Simulation summary

Calculations on YNbO4 (space group P2/c, No. 13) (ε = +2.4% along [100], all other strain components zero) with HISS yield a lowest optical phonon at the zone centre (negative if imaginary) of 137.7 cm⁻¹.
With r2SCAN+D3(BJ), we obtain for ZrS2 (space group R-3m, No. 166) a lowest optical phonon at the zone centre (negative if imaginary) of 161.2 cm⁻¹.
Calculations on A15 V3Al (ε = +1.5% along [110], all other strain components zero) with MACE-MPA-0 (machine-learned potential) yield a lowest optical phonon at the zone centre (negative if imaginary) of 62.92 cm⁻¹.
Calculations on Pt2Si (space group I4/mmm) with DFT (LDA) yield a lowest optical phonon at the zone centre (negative if imaginary) of 137.0 cm⁻¹.
With DFT (r2SCAN), we obtain for BiInO3 (space group Pna21, No. 33) (+2.4% (001) biaxial strain, out-of-plane dimension fixed) a lowest optical phonon at the zone centre (negative if imaginary) of -60.19 cm⁻¹, a mean electronic relative permittivity of 5.423 and a long-wavelength refractive index (mean over directions) of 2.329.
Calculations on InN (space group F-43m) (-3% biaxial strain in the (110) plane) with DFT (r2SCAN) yield a lowest optical phonon at the zone centre (negative if imaginary) of 474.4 cm⁻¹.
With PET-OMat-S+D3(BJ) (machine-learned potential), we obtain for MgCd5Se4Te2 (space group P31m, No. 157) a lowest optical phonon at the zone centre (negative if imaginary) of 28.19 cm⁻¹, a mean lattice thermal conductivity at 300 K of 2.132 W/(m K), a lattice thermal conductivity across the c axis at 300 K of 2.143 W/(m K), a lattice thermal conductivity along the c axis at 300 K of 2.110 W/(m K) and a mean lattice thermal conductivity at 300 K with a single isotope of each element of 2.154 W/(m K).
Calculations on Ag2CuTaTe4 (space group P-42m, No. 111) (P = 3 GPa) with DFT (PBEsol) yield a lowest optical phonon at the zone centre (negative if imaginary) of 36.55 cm⁻¹, a mean electronic relative permittivity of 9.803 and a long-wavelength refractive index (mean over directions) of 3.131.